DFT results

Calculations on polar orthorhombic (Pca21) Hf0.5Zr0.5O2 with Sr on 3.12% of the cation sites and compensating vacancies on 1.56% of the O sites ((111) film at +2% biaxial strain, one quasi-random Zr16Hf15SrO63 cell, uniform polarization reversal with the polar and spacer layers swapping roles) with r2SCAN (remark: not checked against measurements) yield an energy of the switched state referenced to the as-built state, dopants staying on the same sites of 10.3 meV per formula unit and a half of the polarisation reversal 2P_s along the c-axis of 42.4 μC/cm2.

With rev-vdW-DF2, we obtain for the band of the Si-H stretch of SiH bonded to three Si (the highest in wavenumber of 3 such; one mode per cell) at the reacting site after the step Si-H* + Ir(acac)3 → Si-Ir(acac)2* + Hacac on H/Si(100)-(2×1) at 1 ML coverage (one H on each dimerized Si) (1.2 nm² cell) (remark: not checked against measurements; the product may have lower forms) an infrared intensity per cell for polarization perpendicular to the surface of 6.7 km/mol.

With HSE06, we obtain for an O vacancy with added 2 F near the interface of Si4O5N2 on Si(001) (0.6 Å into the Si from interface 2) (remark: one site in one model) a net spin magnetic moment in charge state 0 of 0.00 μB.

Calculations on an yttrium-on-gallium substitution in gallium phosphide (charge 0, atom: Ga with 4 P at 2.36 Å, 5.4 Å from the defect) with HSE06 ΔSCF on r2SCAN geometries (remark: such values missed their lab check, which had only other elements; one k-point can split like atoms by about 0.3 eV) yield a Ga 2p core-level binding energy shift from the defect-free crystal of 0.03 eV.

With r2SCAN, we obtain for an O atom (bonded to 1 Ga and 2 Zn; 3.44 Å from the defect) at an O vacancy (charge 0; the missing O was bonded to 1 In and 2 Ga; nearest metals Ga at 1.6 Å, In at 1.7 Å, Ga at 2.8 Å, Ga at 3.2 Å and Ga at 3.6 Å) in amorphous oxide with a metal composition of In:Ga:Zn = 2:3:1 (remark: such values missed their lab check; a learned potential made the glass; includes a lasting rearrangement of the glass) a C_Q(¹⁷O) of 3.79 MHz and a quadrupolar asymmetry parameter η<sub>Q</sub> of 0.75.

With PBEsol, we obtain for an isolated Sn adatom on fully H-terminated diamond(111), one H per top C atom (remark: the same calculation in r2SCAN+rVV10 missed its lab check on barriers) a lowest hopping diffusion barrier of 0.014 eV.

Calculations on the surface reaction Co(CO)<sub>3</sub>(NO)(a) → Co(CO)<sub>2</sub>(NO)(a) + CO(a) on Si-terminated CoSi<sub>2</sub>(111) with H preadsorbed at 8.1 atoms nm⁻² (1.12 nm² cell) with rev-vdW-DF2 (remark: this method missed its lab check on clean surfaces' barriers; counts from the reactant's rearranged layer; the top may be too high, as its layer is in a higher form than the reactant's; any barrier to entering the layer is left out) yield a saddle-point energy with respect to the gaseous reactant of 0.20 eV.

Calculations on the reaction Al-O + H2 → Al-H + H-O of one molecule with one Al-O bond in non-crystalline Zr<sub>2</sub>Al<sub>2</sub>O<sub>7</sub> (at one 1.81 Å bond picked for a low transition state, with the attacked Al bonded to 5 O, and the leaving O to 1 Al and 2 Zr at angles of 101° and 125° to the bond) with r2SCAN+rVV10 (remark: barely checked against measurements; a learned potential made the glass; other bonds change too; probably about 0.2 eV too low, to judge by coupled cluster on molecules; the search is unsure in glasses with a metal; the attacked bond doesn't fully break) yield an E(TS) − E(free molecule) − E(empty glass) of 1.37 eV and an energy barrier relative to the most stable pre-reaction complex at the bond of 0.80 eV.

With ωB97M-V with measured sublimation enthalpies and rev-vdW-DF2's formation energy of the solid, we obtain for the reaction Ni(Me-amd)2(g) + 3 Al(CH3)3(g) → NiAl(s) + 2 Al(Me-amd)(CH3)2(g) + 5 CH3(g) (Me-amd: N,N'-dimethylacetamidinate) (remark: this method missed its lab check) a ΔH_298K for the reaction of 3.16 eV.

Calculations on a defect pair of a hafnium-on-indium substitution and a missing oxygen atom in bixbyite indium oxide (on the In site with 6 O neighbours at a mean 2.19 Å, net spin 1 μB at charge +2 and 0 μB at charge +1) with HSE06 (remark: the pair isn't bound at some charges; the host also self-traps holes; such barriers missed their lab check, and real ones can be far lower) yield a hole capture barrier E<sub>b</sub> (classical, CCD, initial charge state q = +1) of 0.64 eV.

Calculations on an undercoordinated Si site (three C neighbors, one dangling bond) to which Cl has been added near the boundary between Al<sub>2</sub>O<sub>3</sub> and 4H-SiC(0001) (0.9 Å into the 4H-SiC from interface 1, the Si face, (0001), of 4H-SiC against Al2O3) with HSE06 (remark: one site in one model; the site was built around H, so may be tight; a lower structure may be missing; not checked against measurements) yield a passivation reaction energy E<sub>r</sub> w.r.t. Cl<sub>2</sub> molecules, with the Fermi energy at the centre of the 4H-SiC band gap (negative values exothermic) of -1.28 eV and a passivation ΔE (exothermic negative) for reaction with HCl giving off 1/2 H<sub>2</sub>, Fermi level at gap center of 4H-SiC of -0.30 eV.

With r2SCAN, we obtain for an O atom (bonded to 1 In and 2 Zn; 3.12 Å from the defect) at an O vacancy holding one H (charge +1; as H on metal; the missing O was bonded to 1 In and 3 Zn; nearest metals In at 2.0 Å, Zn at 2.1 Å, Zn at 2.3 Å, Zn at 3.1 Å and Zn at 3.2 Å) in a-InZnO (In:Zn = 1:5) (remark: not checked against measurements; a learned potential made the glass; without the cell's charged background, about 0.2 eV higher per unit of positive charge; with the core hole its sign may differ) an O 1s binding energy shift without final-state effects, relative to the O average in the defect-free film of -0.26 eV and an O 1s BE shift (initial state only, same atom, defective minus pristine) of -0.06 eV.